According to HSE06, a Hg dopant on an Al site in wurtzite aluminum nitride (charge 0, spin 1/2, about C3v symmetry, nucleus: N with 3 Al at 1.83 to 1.87 Å and 1 Hg at 2.16 Å, 3.54 Å from the atom with the most spin, mean of 3 alike) has a ¹⁴N HFC principal value A_ii (lowest in magnitude) of -2.32 MHz, an intermediate-magnitude principal value of the ¹⁴N hyperfine tensor of -2.34 MHz, a largest-magnitude principal value of the ¹⁴N hyperfine tensor of 7.38 MHz and a core polarisation term of the ¹⁴N isotropic HFCC of -3.08 MHz.
According to HSE06, the complex formed by a vacant B site and a N antisite on the B site in h-boron nitride (at the measured lattice, charge 0, spin 1/2, about Cs symmetry, nucleus: N with 2 B at 1.39 Å, with the most spin) has a ¹⁴N HFC principal value A_ii (lowest in magnitude) of 80.2 MHz, an intermediate-magnitude principal value of the ¹⁴N hyperfine tensor of 83.7 MHz, a largest-magnitude principal value of the ¹⁴N hyperfine tensor of 157 MHz and a core polarisation term of the ¹⁴N isotropic HFCC of -24.4 MHz.